At the DFT-r2SCAN level, MgNa4Se6Si2 (C2) (-2% [100] uniaxial strain) shows a strain energy per atom of 1.958 meV atom⁻¹ and a uniaxial stress σ (positive in tension) of -1.246 GPa.
According to rSCAN, La3MgRu (Pm-3m) has a V/N of 34.0 Å³/atom.
At the DFT-PBEsol level, delafossite CuLaO2 (R-3m) (-3% (11-20) biaxial strain) (remark: doubtful) shows a hole eff. mass (directional harmonic avg.) of 1.838 m₀.
According to SevenNet-l3i5 (machine-learned potential), As8Hf3Sc5 (R-3m) has a heat of formation of -1.24 eV per atom.
According to SCAN, NbO4V (P21/m) (remark: doubtful: it includes the strain energy of another functional's geometry) has a heat of formation of -2.63 eV per atom.
According to DFT-PBEsol, Co4FePt4 (I4/mmm) has a V/N of 12.7 Å³/atom.
At the DFT-HSE06 level, AsC2InTa4 (P-6m2) shows a heat of formation of -0.62 eV per atom.
At the DFT-HSE06 level, ordered Cd0.5Hg0.5S (R3m) (+0.75% (10-10) biaxial strain) shows a cell parameter along the c axis of 20.57 angstrom, a ρ_calc of 6.044 g/cm³, an average nearest-neighbor distance of 2.559 angstrom, a shortest bond length from S to its first coordination sphere of 2.553 angstrom, a maximum first-shell S–neighbour separation r_max of 2.569 angstrom and an ε_⊥ (normal to the (10-10) plane) of -0.795 %.
According to SG4, UWN4 (P4/mmm) has a wavenumber of the lowest-lying optical phonon at the Brillouin zone centre (negative if imaginary) of -466.9 cm-1.
At the DFT-HSE06 level, rocksaline MgN2W (remark: without LO-TO splitting) shows a top zone-centre optical mode of 828 cm-1.
According to PET-OMat-S (machine-learned potential), Cd2PbSSe2 (P3m1) (remark: without LO-TO splitting) has a top zone-centre optical mode of 226 cm-1.
According to PET-OMat-S+D3(BJ) (machine-learned potential), ordered Sn0.75Ge0.25O2 (Pmmm) (+0.5% (010) biaxial strain) has a V/N of 11.8 Å³/atom.